DFT results

At the r²SCAN level, YHfGe [I4/mmm, #139] shows a maximum ρλ over the transport axes of 29.6 ×10⁻¹⁶ Ω m² and a degree of spin polarization of the current of 37 %.